{"formula": "orthorhombic La3BiO7 (001)", "sg": "No. 63", "case": "2 O termination above LaBi, from the bulk band edges", "xc": "r2SCAN meta-GGA", "ionisation energy [eV]": 5.9}
{"formula": "monoclinic Sr2Co(PO4)2 (100)", "sg": "No. 14", "case": "O termination above Sr, from the bulk band edges", "xc": "r²SCAN+U", "ionisation energy [eV]": 5.5}